formula  space group  system  method  maximum host-atom displacement [Å]
ordered InP0.6As0.4  Cm  neutral interstitial hydrogen (H_i), simulation box of 30 atoms  GGA-PBEsol  0.533
Ge13Si3  Cm  neutral H interstitial, 32-atom cell  GGA-PBEsol  0.668
spinel CdGa2O4  -  neutral interstitial hydrogen (H_i), simulation box of 28 atoms  GGA-PBE  0.444
Cd5S3Se2  Cm  neutral S interstitial, 30-atom cell  GGA-PBE  1.070